monoclinic hafnium oxide (P21/c), substitutional Os on the Hf site (OsHf), charge -3, spin 1/2, about C1 symmetry, nucleus: Hf with 7 O at 2.06 to 2.32 Å and 1 Os at 2.62 Å, 2.62 Å from the atom with the most spin by DFT-HSE06 (remark: this charge is never the stable one) → net unpaired spin inside the atomic Voronoi polyhedron -0.030 electrons, site-projected net spin of p character (PAW sphere) -0.001 electrons, integrated d spin density inside the atomic PAW sphere -0.026 electrons
4H-silicon carbide, Au interstitial (Au_i), 4H polytype, charge 0, spin 1/2, about C1 symmetry, nucleus: Si with 2 C at 1.79 to 1.83 Å, 1 Au at 2.15 Å and 2 Si at 2.45 to 2.49 Å, with the most spin by DD-PBE0 on HSE06 geometries (remark: this charge is never the stable one) → net unpaired spin inside the atomic Voronoi polyhedron 0.350 electrons